| Crystal | Functional | Remark | Result |
|---|---|---|---|
| reaction Ta((CH3)3CN)(N(CH3)2)3(NH)* + H* → Ta((CH3)3CN)(N(CH3)2)2(NH)* + HN(CH3)2* on N-terminated ε-TaN(10-11) | harmonic transition-state theory on r2SCAN+rVV10//rev-vdW-DF2 | the same calculation in rev-vdW-DF2 missed its lab check on barriers; a much lower path may exist | common logarithm of the rate constant of the forward reaction in s⁻¹ per site, at 200 °C and unit coverages -14.8; common logarithm of the rate constant of the forward reaction in s⁻¹ per site, at 300 °C and unit coverages -9.8; common logarithm of the rate constant of the forward reaction in s⁻¹ per site, at 400 °C and unit coverages -6.3; log10 of the reverse rate coefficient in s⁻¹ per surface site at 300 °C, for unit coverages of the reacting species -14.9 |
| the reaction MoO(OH)Cl2* → MoO(OH)Cl* + Cl* on Mo/N-terminated β-Mo2N(001) | harmonic transition-state theory on rev-vdW-DF2 | this method missed its lab check on barriers | lg(k_fwd/s⁻¹) at 200 °C 7.6; lg(k_fwd/s⁻¹) at 300 °C 8.6; lg(k_fwd/s⁻¹) at 400 °C 9.3; log10 of the reverse rate coefficient in s⁻¹ per surface site at 300 °C, for unit coverages of the reacting species 8.9 |
| the reaction SiF2N(CH3)2* → N(CH3)2* + SiF2* on Si-terminated MnP-type RhSi(011) (axes b < a < c) | harmonic transition-state theory on optB88-vdW//rev-vdW-DF2 | the same calculation in rev-vdW-DF2 missed its lab check on barriers | lg(k_fwd/s⁻¹) at 200 °C 8.2; lg(k_fwd/s⁻¹) at 300 °C 9.1; lg(k_fwd/s⁻¹) at 400 °C 9.7; log10 of the reverse rate coefficient in s⁻¹ per surface site at 300 °C, for unit coverages of the reacting species 10.6 |
| loss of one I atom from adsorbed AlH₃I to the surface, forming AlH₃* and I*, on Al-terminated CuAl₂(001) (θ phase) | harmonic transition-state theory on optB88-vdW//rev-vdW-DF2 | the same calculation in rev-vdW-DF2 missed its lab check on barriers | lg(k_fwd/s⁻¹) at 200 °C 10.9; lg(k_fwd/s⁻¹) at 300 °C 11.2; lg(k_fwd/s⁻¹) at 400 °C 11.5; log10 of the reverse rate coefficient in s⁻¹ per surface site at 300 °C, for unit coverages of the reacting species 11.8 |